DFT results

We ran DFT-PBE on the (11-20) surface of Rb2PdC2 (space group P-3m1) (5.3 Å film) (remark: doubtful: it includes the strain energy of another functional's geometry) and found that its surface energy γ is 0.22 J/m^2.
When BiSbSe2Te (space group R3m) is calculated with r²SCAN+D3(BJ), the electron effective mass is 0.14 m_e.
When HgS₂Zn (space group P3m1, trigonal) is calculated with DFT-PBEsol (remark: doubtful), the calculated energy gap is 0.43 eV.
When Cd₂SeTe (space group P-4m2, tetragonal) (with -2.4% equibiaxial strain applied parallel to (001)) is calculated with DFT-PBEsol, the lattice parameter a is 4.351 Å and the lattice parameter c is 6.478 Å.
When iron substituting for aluminum (Fe_{Al}) in AlSc (space group R-3m, rhombohedral) (1-in-16 doping, with +4.5% equibiaxial strain parallel to (111)) is calculated with DFT-PBEsol, the substitutional energy is 0.80 eV.
When Cu3TaSeS3 (space group R3m) is calculated with rev-vdW-DF2, the hole conductivity effective mass (directional harmonic mean) is 0.720 m_e.
When Sn3GeSe8 (space group P2/m) is calculated with MACE-MPA-0+D3(BJ) (machine-learned potential), the GH is 15.03 GPa, the Hill Young's modulus EH is 37.90 GPa and the νH is 0.261.
We ran HSE06@PBE on a 2D slab of Ge₂SeTe (space group P2₁/m, monoclinic) (1 monolayer) and found that its calculated energy gap is 0.90 eV.
We ran DFT (r2SCAN) on a 2D slab of Sb₂Sc₂Se₃Te₃ (remark: doubtful) and found that its E_vac − E_VBM is 5.50 eV.
We ran DFT (LDA) on the (010) surface of SnGeO4 (space group Cmmm) (13.1 Å film) (remark: doubtful: it includes the strain energy of another functional's geometry) and found that its surface energy γ is 1.35 J/m^2.
When the AlN(110) surface (space group Fm-3m, cubic) (8.6 Å slab) is calculated with SCAN (remark: doubtful: it includes the strain energy of another functional's geometry), the surface energy γ is 3.51 J/m^2.
We ran LDA (VWN) on the face-centered cubic Pd(111) surface (13.4 Å slab) (remark: doubtful: it includes the strain energy of another functional's geometry) and found that its surface energy γ is 1.91 J/m^2. Experiment gives Pd (fcc, Fm-3m) a mean surface energy of 2.1 J/m².